First-principles data

crystal & space group & case & functional & result \\
\hline
CaMg₂Bi₂ intermetallic & No. 164 & -1% [11̄00] uniaxial strain & r2SCAN0 & calculated band gap 1.98 eV \\
YInSc5N7 & Cm & - & DFT (PBEsol) & lattice constant a 10.67 Å; lattice constant b 3.224 Å; lattice constant c 9.661 Å; density 5.292 g/cm³; mean distance to the nearest neighbour 2.225 Å; β of the conventional cell 96.00 ° \\